At the TM level, Pd2AgSn in P4/mmm (on the lattice of Pd2CuSn) shows a density of electronic states g(E) within roughly 0.2 eV on either side of the Fermi level of 0.405 states/eV per atom and an average electron speed at the Fermi level of 6.740 10⁵ m/s.
At the optPBE-vdW level, monoclinic Hf5Rh in C2/m, no. 12 shows a density of electronic states g(E) within roughly 0.2 eV on either side of the Fermi level of 1.052 states/eV per atom.
According to r²SCAN, cubic CrCl3 in Pm-3m, no. 221 has a density of electronic states g(E) within roughly 0.2 eV on either side of the Fermi level of 1.365 states/eV per atom, an average electron speed at the Fermi level of 1.493 10⁵ m/s, a spin polarization ratio near the Fermi energy of 99.83 % and a maximum site-projected spin moment of 3.755 μB. When CrCl3 (vacancy-ordered CdCl2 type) is measured, the ordered moment is 3 μB (for Cr).
According to BLYP, Hf5Ir4Co in P4/mmm (remark: not the ground state) has a density of electronic states g(E) within roughly 0.2 eV on either side of the Fermi level of 0.721 states/eV per atom, a spin polarization ratio near the Fermi energy of -2.77 % and a maximum site-projected spin moment of 1.235 μB.